Calculations on a surface O atom (bonded to Si, and to Zn of the adsorbate; 0.3 Å below the adsorbate-free surface's top heavy atom) beside the adsorbed product of the step Zn-O-H* + HfCl4 → Zn-O-HfCl3* + HCl (earlier: ZnMe2 binds at O-H and loses Me as CH4, then H2O replaces the grafted group's Me with OH, releasing CH4) on α-cristobalite SiO<sub>2</sub>(101) surface with 4.9 single silanol groups per nm² (adsorption density 0.61 nm⁻²) with r2SCAN+rVV10 (remark: the product may have lower forms) yield a bond length O-Si of 1.59 Å and a bond length O-Zn (to the adsorbate) of 1.80 Å.